{"compound": "Cd6S4TeSe", "space_group": "No. 5", "method": "DFT (r2SCAN)", "remark": "doubtful: the gap is so narrow that the bands may be crossed or inverted", "computed band gap [eV]": 0.03}
{"compound": "ZnAs2 (zinc diarsenide)", "space_group": "No. 96", "system": "(100) surface plane, t_film = 8.0 Å", "experimental value": "bulk ZnAs2 (P21/c): band gap = 0.92 eV", "method": "hybrid DFT (HSE06)", "computed band gap [eV]": 0.70}
{"compound": "TiMo2", "space_group": "No. 139", "system": "(110) surface plane, t_film = 11.0 Å", "method": "hybrid DFT (HSE06)", "computed band gap [eV]": 0.00}
{"compound": "Y2NiZnO6", "space_group": "No. 148", "system": "(11-20) surface plane, t_film = 10.9 Å", "method": "vdW-DF2", "computed band gap [eV]": 0.63}
{"compound": "LiOH (lithium hydroxide)", "space_group": "No. 40", "method": "revM06", "computed band gap [eV]": 8.37}
{"compound": "Ta2MoN3", "space_group": "No. 189", "system": "(10-10) surface plane, t_film = 13.4 Å", "method": "r2SCAN+SOC", "computed band gap [eV]": 0.00}
{"compound": "Li3NbO4 (lithium orthoniobate)", "space_group": "No. 139", "system": "(100) surface plane, t_film = 6.1 Å", "method": "hybrid DFT (HSE06)", "computed band gap [eV]": 3.28}
{"compound": "Pt2Ni5Al7", "space_group": "P2/m", "method": "DFT (PBEsol)", "computed band gap [eV]": 0.00}
{"compound": "Hf6In2S", "space_group": "No. 225", "system": "(111) surface plane, t_film = 15.8 Å", "method": "HISS", "computed band gap [eV]": 0.00}
{"compound": "Zr3C2N", "space_group": "No. 164", "system": "(10-10) surface plane, t_film = 5.7 Å", "method": "hybrid DFT (HSE06)", "computed band gap [eV]": 0.00}
{"compound": "Sc2OS2", "space_group": "No. 129", "method": "DFT (LDA)", "computed band gap [eV]": 0.00}
{"compound": "BiSbSeTe2", "system": "sheet", "method": "DFT (PBEsol)", "computed band gap [eV]": 0.68}
{"compound": "Ta5NbIn2", "space_group": "No. 139", "method": "optB88-vdW", "computed band gap [eV]": 0.00}
{"compound": "Zr3SiN", "space_group": "No. 63", "method": "HSEsol", "computed band gap [eV]": 0.00}
{"compound": "BaCaRu2O6", "space_group": "No. 31", "method": "DFT (PBEsol)", "computed band gap [eV]": 0.00}
{"compound": "Nb4MoGe3", "space_group": "No. 140", "system": "(101) surface plane, t_film = 6.8 Å", "method": "hybrid DFT (HSE06)", "computed band gap [eV]": 0.00}